Calculated properties

## YScPd2 (Fm-3m)
PBEsol results
computed band gap: 0.0 eV

## CuFeS2 (I-42d)
r²SCAN results
remark: not the ground state; doubtful
computed band gap: 0.0 eV
observed: band gap = 0.53 eV (chalcopyrite)

## ZrSe2Br2 (P-1), freestanding sheet, 2 monolayers
rVV10 results
computed band gap: 1.3 eV

## Ru3OsTe4Se4 (C2/m)
vdW-DF-cx results
computed band gap: 0.0 eV